r²SCAN gives a Si dangling bond (backed by three Si, a centre of the Pb family) near the interface of SiO2 on Si(001) under 1.5% biaxial tension (0.9 Å into the Si from interface 1) (remark: one site in one model; shallow levels aren't counted) a charge state stable for all Fermi levels in the Si band gap of 0.00 e.